Calculated properties

Calculations on SOF2 [Pmn21] with r2SCAN+rVV10 yield a crystal density of 2.33 g/cc, a decomposition energy (negative if stable) of 9 meV/atom and an atomisation energy per atom of 3.54 eV per atom. With r2SCAN+D4, we obtain for As2Te2Se [R-3m, no. 166] a crystal density of 5.99 g/cc and a decomposition energy (negative if stable) of 5 meV/atom. Calculations on PrBO3 [P21/m, no. 11] with hybrid DFT (HSE06) yield a crystal density of 5.30 g/cc and a decomposition energy (negative if stable) of 18 meV/atom. Calculations on TcVTi2 [Fm-3m, no. 225] with DFT (r2SCAN) yield a crystal density of 6.62 g/cc, a decomposition energy (negative if stable) of -1 meV/atom, an atomisation energy per atom of 5.39 eV per atom and a Fermi-level density of states of 0.63 per eV per atom. With r2SCAN+rVV10, we obtain for Sn2SbTe2 [R3m, no. 160] a crystal density of 6.40 g/cc, a decomposition energy (negative if stable) of 14 meV/atom and an atomisation energy per atom of 3.16 eV per atom. Calculations on Cs2ZnSnTe4 [I-42m] with r2SCAN+rVV10 yield a crystal density of 5.31 g/cc, a decomposition energy (negative if stable) of -6 meV/atom and an atomisation energy per atom of 2.89 eV per atom. Calculations on Nb5SiSb2 [I4/mcm, no. 140] with r2SCAN+rVV10 yield a crystal density of 8.55 g/cc, a decomposition energy (negative if stable) of 43 meV/atom, an atomisation energy per atom of 6.01 eV per atom and a Fermi-level density of states of 0.53 per eV per atom. With DFT (r2SCAN), we obtain for ScCoB4 [Pbam] a crystal density of 4.76 g/cc, a decomposition energy (negative if stable) of -39 meV/atom, an atomisation energy per atom of 6.24 eV per atom and a Fermi-level density of states of 0.31 per eV per atom. Calculations on Al2GaTa [I4/mmm, no. 139] with DFT (PBEsol) yield a crystal density of 8.14 g/cc, a decomposition energy (negative if stable) of -17 meV/atom and a Fermi-level density of states of 0.15 per eV per atom. Calculations on ReMoAlO6 [P42nm, no. 102] with DFT (r2SCAN) yield a crystal density of 7.39 g/cc, a decomposition energy (negative if stable) of 13 meV/atom and an atomisation energy per atom of 6.03 eV per atom. With DFT (r2SCAN), we obtain for Chevrel-phase Mo6SrS8 a crystal density of 5.25 g/cc, a decomposition energy (negative if stable) of -40 meV/atom, an atomisation energy per atom of 5.00 eV per atom and a Fermi-level density of states of 0.37 per eV per atom. Calculations on RhInS3 [R3c, no. 161] with r2SCAN+rVV10 yield a crystal density of 5.57 g/cc, a decomposition energy (negative if stable) of 85 meV/atom and an atomisation energy per atom of 4.16 eV per atom.